First-principles data

We ran DFT (r2SCAN) on Cu interstitial at the interstitial-type Frank partial dislocation in Si (silicon) [Fd-3m, cubic] (Burgers vector 1/3⟨111⟩, line along ⟨110⟩, fault plane (111), core structure: 5/7 ring, with every atom fourfold, one defect per 15.4 Å of line) (remark: this method missed its lab check) and found that its binding energy to the dislocation in charge state +1 (positive = attractive) is 0.60 eV and its binding energy to the dislocation in charge state 0 (positive = attractive) is 0.86 eV.